First-principles data

crystal  system  theory  remark  result
amorphous HfO2 with 6.7 OH per nm²  tetrakis(dimethylamido)hafnium adsorbed on a full inhibitor layer of benzoic acid (bound by PhCOOH + OH* → C7H5O2* + H2O; 5.0 per nm²), 1.19 nm² cell, gas at 10 Pa  transition-state theory on HSE06-D3(BJ)//r2SCAN+rVV10  not checked against measurements; one patch of a glass that a learned potential made; with estimated vibrations  base-10 logarithm of the equilibrium fractional coverage of the intact adsorbate at 250 °C, without reactions -8.5
bare TiN(100) surface  reaction C4H4N* + H2 → pyrrole + H* at a full inhibitor layer of pyrrole (bound by pyrrole → C4H4N* + ½ H2; 3.9 per nm²), simulation cell cross-section 1.78 nm²  optB88-vdW//r2SCAN+rVV10  r2SCAN+rVV10 missed its lab check on layers' densities and losses  adsorbed-product state energy with respect to the isolated reactants 0.27 eV; overall energy change of reaction from isolated reactants to isolated products 1.14 eV; by-product desorption energy 0.86 eV
clean W(110)  WF6 adsorbed on a full inhibitor layer of bis(dimethylamino)dimethylsilane (bound by SiMe2(NMe2)2 → SiC4H12N* + C2H6N*; 1.3 per nm²), at a gas pressure of 10 Pa, in a 1.48 nm² simulation cell  transition-state theory on rev-vdW-DF2//r2SCAN+rVV10  not checked against measurements; the inhibitors move aside, over an unknown barrier; with estimated vibrations  base-10 logarithm of the equilibrium fractional coverage of the intact adsorbate at 400 °C, without reactions -10.1
methylated amorphous SiO2 (a model of SiOCH), with 2.8 Si-CH3 and 1.4 OH per nm², carrying the product of O-H* + Mo(PhEt)2 → O-Mo(PhEt)(PhEt·H)*  H2 adsorbed, 1.45 nm² cell  r2SCAN+rVV10  not checked against measurements; one patch of a glass that a learned potential made; the precursor's own reaction is doubtful; the slab may have a lower form  E_ads of the molecule (negative = bound) -0.08 eV
clean Cu(111)  reaction C2H5S* → C2H4 + SH* at a full inhibitor layer of ethanethiol (bound by EtSH → C2H5S* + ½ H2; 6.1 per nm²), simulation cell cross-section 1.48 nm²  optB88-vdW//r2SCAN+rVV10  r2SCAN+rVV10 missed its lab check on layers' densities and losses; a lower path may exist  E_a 1.63 eV
clean Mo(110)  reaction MoF6 → MoF5* + F* at a full inhibitor layer of acetylacetone (enol) (bound by Hacac → C5H7O2* + ½ H2; 3.3 per nm²), simulation cell cross-section 1.54 nm²  optB88-vdW//r2SCAN+rVV10  not checked against measurements; a product has no bond to the surface, and might desorb  adsorbed-product state energy with respect to the isolated reactants -1.38 eV
clean Ru(0001)  reaction imidazole → C3H3N2* + H* (by C-H scission), simulation cell cross-section 1.01 nm²  RPBE//r2SCAN+rVV10  r2SCAN+rVV10 missed its lab check on barriers; a lower path may exist  energy barrier with respect to the adsorbed state 0.26 eV; E_TS − E(separated reactants) 0.04 eV